Calculated properties

| formula | symmetry | system | functional | remark | ⁵³Cr hyperfine tensor eigenvalue with the smallest absolute value [MHz] | intermediate-magnitude principal value of the ⁵³Cr hyperfine tensor [MHz] | ⁵³Cr principal hyperfine coupling constant (largest in magnitude) [MHz] | core contribution to the hyperfine constant A_iso(⁵³Cr) [MHz] |
|---|---|---|---|---|---|---|---|---|
| diamond cubic Si | Fd-3m | Al on Si's site next to interstitial Cr, charge 0, spin 5/2, about C3v symmetry, nucleus: Cr with 9 Si at 2.50 to 2.77 Å and 1 Al at 2.51 Å, part of the defect and with the most spin | hybrid DFT (HSE06) | transition-metal guests' couplings missed their lab check; the orbital term is left out, and may be large | 17.5 | 17.6 | 17.6 | 42.6 |